DFT results

We ran r²SCAN+D3(BJ) on CsNa3Cl4 [Pm-3m] (remark: doubtful: it includes the strain energy of another functional's geometry) and found that its energy of mixing from NaCl and CsCl in the Fm-3m structure is 203.2 meV/atom.